When Sc2 Sn5 (Pmmn, #59) is calculated with r²SCAN, from the optical spectrum, the Drude plasma energy ħω_p is 4.41 eV.

We ran r²SCAN+rVV10, from the optical spectrum on In2 La5 (Ibam, #72) and found that its Drude plasma energy ħω_p is 2.36 eV.

We ran r²SCAN, from the optical spectrum on Au2 Mg7 Pt2 (Imm2, #44) and found that its Drude plasma energy ħω_p is 5.33 eV.

When beta-Ta₂H is calculated with r²SCAN, from the optical spectrum, the Drude plasma energy ħω_p is 5.95 eV.

When Ge1 Pd1 Sc1 (P6̄2m, #189) is calculated with r²SCAN+rVV10, from the optical spectrum, the Drude plasma energy ħω_p is 3.74 eV.

When Al7 Co2 Fe2 (I4/mmm, #139) is calculated with r²SCAN, from the optical spectrum, the Drude plasma energy ħω_p is 2.10 eV.

We ran r²SCAN, from the optical spectrum on Sc2CoGe2 (C2/m) and found that its Drude plasma energy ħω_p is 1.82 eV.

We ran r²SCAN+rVV10, from the optical spectrum on In4 Sb1 Te3 (I4/mmm, #139) and found that its Drude plasma energy ħω_p is 6.20 eV.

When Cd1 Er1 Ga1 (P6̄2m, #189) is calculated with r²SCAN, from the optical spectrum, the Drude plasma energy ħω_p is 1.79 eV.

When Zr2Ir (I4/mcm) is calculated with r²SCAN, from the optical spectrum, the Drude plasma energy ħω_p is 3.40 eV.

We ran r²SCAN+rVV10, from the optical spectrum on Li1 Te4 Y3 (I4/mmm, #139) and found that its Drude plasma energy ħω_p is 3.85 eV.

When Ga1 N3 Ti4 (P6₃/mmc, #194) is calculated with r²SCAN, from the optical spectrum, the Drude plasma energy ħω_p is 1.71 eV.